Co adatom on pseudomorphic 2 ML Rh/Cu(111)
functional: r2SCAN+rVV10
remark: probably depends on the cell's size; the slab's magnetism may be an artefact; the added element's arrangement is assumed
distance to the nearest Rh atom (at its lowest site): 2.46 Å
height above the clean surface's outermost atom (at its lowest site): 1.53 Å
Bader charge (at its lowest site): 0.43 e
magnitude of its Hirshfeld spin moment (at its lowest site): 2.35 μB

HfO2 (polar orthorhombic, No. 29) doped with Gd on 12.5% of cation sites and F on 6.25% of anion sites, stress-free boundary conditions, one quasirandom Hf28Gd4O60F4 simulation cell, whole-cell polarization switching that swaps polar and spacer layers
functional: DFT (PBEsol)
remark: the same calculation in r2SCAN+rVV10 missed its lab check; another path to the same state is lower; real films switch at far lower fields
intrinsic coercive field from the path's steepest slope (forward): 18.7 MV/cm
intrinsic coercive field from the path's steepest slope (backward): 8.0 MV/cm

lithium tantalate [R3c], LiNbO3-type phase, biaxial tension in (11-20), εxx = εyy, σzz = 0, z normal to the plane
functional: r2SCAN meta-GGA
mean in-plane true stress (at 0.8% biaxial strain): 2.41 GPa
mean in-plane true stress (at 2% biaxial strain): 5.65 GPa
mean in-plane true stress (at 4% biaxial strain): 10.1 GPa
mean in-plane true stress (at 6% biaxial strain): 13.0 GPa

amorphous Al2O3 with 7.2 F atoms/nm², W atom (bonded to 6 C) of intact adsorbed W(CO)6, surface concentration Γ = 0.90 nm⁻²
functional: HSE06 ΔSCF on r2SCAN+rVV10 geometries
remark: its lab check passed, but had no case like this; one small patch, and a learned potential made the glass; the surface is metastable, as it has a lower form; its calibration, in a metal, may not carry over; less sure for a transition metal in a compound
core-level W 4f7/2 binding energy (from the vacuum level of the adsorbate-free surface, calibrated to one measured line): 38.30 eV